{"compound": "InGaZnO4", "space_group": "P2/m", "system": "N on O's site next to N on O's site, Ga and Zn ordered in rows, charge +3, spin 1/2, on the O site with 2 Ga and 2 Zn at a mean 1.99 Å and the O site with 1 Ga and 3 In at a mean 2.15 Å, about Cs symmetry, nucleus: N with 1 N at 1.18 Å and 1 Ga at 1.98 Å, part of the defect, 1.18 Å from the atom with the most spin", "method": "DD-PBE0 on HSE06 geometries", "isotropic ¹⁴N hyperfine coupling a [MHz]": 3.12, "axial ¹⁴N hyperfine coupling b (A∥ = a + 2b) [MHz]": 16.8, "quadrupole coupling eQVzz/h of ¹⁴N [MHz]": 4.03, "net spin on the atom (in its Voronoi cell) [electrons]": 0.284}